We ran DFT-r2SCAN on the F_C-Ge_Si associate in 4H-silicon carbide (4H stacking, q = +1, on lattice sites C (4 × Si, d = 1.89 Å) and Si (4 × C, d = 1.89–1.90 Å)) (remark: such values missed their lab check) and found that its initial-state shift in Si 2p core-electron binding energy (ΔCEBE) from its perfect-crystal value, for a single atom 4.1 Å from the defect center is 0.46 eV and its initial-state shift in Si 2p core-electron binding energy (ΔCEBE) from its perfect-crystal value, for a single atom 4.8 Å from the defect center is 0.53 eV.